Computed values

Tl2PtCl4Br2 in I4/mmm, (101) surface, 5.7 Å film | hybrid DFT (HSE06) | surface energy 0.04 J/m2
Al6AsSb5 in C2, (100) surface, 12.9 Å film | DFT (r2SCAN) | surface energy 0.64 J/m2
wolframite-type NbO4Sc, (010) surface, 5.7 Å thick film | DFT (LDA) (remark: doubtful: it includes the strain energy of another functional's geometry) | surface energy 1.12 J/m2
La2Fe2Al2C in C2/m, (010) surface, 8.4 Å film | DFT (LDA) (remark: doubtful: it includes the strain energy of another functional's geometry) | surface energy 1.81 J/m2
RaO in P63/mmc, (11-20) surface, 15.5 Å film | DFT-PBEsol | surface energy 0.53 J/m2
KP2Rh2 in I4/mmm, (100) surface, 3.9 Å thick film | r²SCAN+D3(BJ)-ATM | surface energy 1.27 J/m2
Co4NiRu in Amm2, (010) surface, 6.3 Å thick film | MACE-MPA-0 (machine-learned potential) | surface energy 2.55 J/m2
MgLa2Y in I-4m2, (100) surface, 4.9 Å film | r²SCAN+rVV10 (remark: doubtful: it includes the strain energy of another functional's geometry) | surface energy 0.86 J/m2
C5HfTa4 in I4/m, (001) surface, 6.7 Å thick film | DFT-PBEsol | surface energy 1.82 J/m2
Sr2MgZn in R3m, (11-20) surface, 9.5 Å film | WC (remark: doubtful: it includes the strain energy of another functional's geometry) | surface energy 0.68 J/m2
BNi2Pd in Cmcm, (001) surface, 13.3 Å thick film | MACE-MPA-0 (machine-learned potential) | surface energy 2.11 J/m2
PdSe2 in Pa-3, (010) surface, 9.0 Å thick film | hybrid DFT (HSE06) (remark: doubtful: it includes the strain energy of another functional's geometry) | surface energy -0.03 J/m2
BaBi2Sn in Cmcm, (110) surface, 9.0 Å thick film | vdW-DF3-opt2 (remark: doubtful: it includes the strain energy of another functional's geometry) | surface energy 0.60 J/m2
IrLi2Si3 in P63/mmc, (10-10) surface, 8.6 Å thick film | hybrid DFT (HSE06) (remark: doubtful: it includes the strain energy of another functional's geometry) | surface energy 1.03 J/m2
Nb3MoRu in Cmcm, (110) surface, 8.7 Å film | vdW-DF-cx (remark: doubtful: it includes the strain energy of another functional's geometry) | surface energy 3.20 J/m2
Cd3Se2Te3Zn2 in R3m, (11-20) surface, 6.5 Å thick film | DFT (r2SCAN) | surface energy 0.33 J/m2